First-principles data

Mg2C (Fm-3m), +3% biaxial strain in the (001) plane, other dimensions held by r2SCAN (remark: without LO-TO splitting) => maximum zone-center phonon frequency (no LO-TO splitting) 386 cm^-1
Co3Ge2 (R-3m) by PBEsol+DMFT => largest long-lived d-shell local moment in the paramagnetic state 0.349 Bohr magnetons, instantaneous d-shell moment (maximum over sites) 1.439 Bohr magnetons, mass enhancement factor 1.633
Na2N3Br (P4/mbm) by PET-OMat-S (machine-learned potential) => ΔEf -0.61 eV atom⁻¹
Ti4InAl (P-6m2) by HSE06 => mean density of states in a window of roughly ±0.2 eV centred on EF 0.707 states/eV per atom
CaCdGe (P4/nmm) by LDA (remark: doubtful: it includes the strain energy of another functional's geometry) => ΔEf -0.49 eV atom⁻¹
GdSeF (P4/nmm), on the lattice of GdSF by PBEsol+U => largest local spin magnetic moment μ_spin 6.866 Bohr magnetons
ScAuS2 (R3m) by PBEsol => orientationally averaged effective hole mass (harmonic average) 0.379 mₑ
Ca2SrBaO4 (Cmmm) by SCAN+rVV10 (remark: doubtful: the cell and its end members may not have kept one structure) => excess enthalpy over a mechanical mixture of Cmmm BaSr3O4 and Cmmm BaCa3O4 50.44 meV/atom